| crystal | symmetry | case | functional | work function [eV] |
|---|---|---|---|---|
| Ru$_2$GdSi | Cmcm | (150) surface plane | DFT (r2SCAN) | 4.05 |
| NaBC | P6$_3$/mmc | (0001) surface plane | DFT (r2SCAN) | 2.98 |